DFT results

Formula & Theory & Remark & Dissociation energy at 0 K [eV] \\
\hline
gas-phase dissociation HfCp(NMe2)3⁺ → Hf(NMe2)3 + Cp⁺ & ωB97M-V//ωB97X-D3(BJ) & not checked against measurements & 6.02 \\